Simulation summary

AuCu2Sn [P-6m2] was studied in DFT-r2SCAN, where its E$_f$ equals 0.1 eV per atom. Au2 Cr1 F6 Tl1 [Fm$\bar{3}$m] was studied in PBE+U, where its magnetic moment per atom equals 0.0 μB/atom. Within PET-OMat-S (machine-learned potential), Ga4 In1 P1 Sb4 [R3m] (+3% (10$\bar{1}$0) biaxial strain) is found to have a ΔE vs. the undeformed cell of 13.95 meV/atom and an avg. in-plane stress (+ = tension) of 2.435 GPa. fluorite CaF$_2$ was studied in PBE0@PBE, where its calculated smallest valence-to-conduction band gap at the same k-point equals 10.27 eV. In the lab, it shows a smallest direct gap of 11.7 eV (fluorite, single crystal, Γ15-Γ1 interband transition, above exciton peak, reflection spectra). Within SevenNet-0 (machine-learned potential), Al1 As3 Ga1 In1 [P3m1] is found to have a lowest optical-branch frequency at the BZ center (negative for an imaginary mode) of 42.59 cm^-1. Within rSCAN, WMoP2As2 [Cm] (+2% biaxial strain in the (100) plane) is found to have a density of states N(E) averaged over approximately E$_F$ ± 0.2 eV of 0.182 states/eV per atom. Ag1 Cs2 F6 Mn1 [Fm$\bar{3}$m] was studied in DFT-PBEsol, where its volume equals 17 Å^3/atom. Within GW (G0W0 from PBE), diamond (C) (+1.5% (001) biaxial strain) is found to have a calculated smallest valence-to-conduction band gap at the same k-point of 6.946 eV. In experiments on unstrained C (diamond, Fd-3m), the smallest direct gap is 7.3 eV (298 K).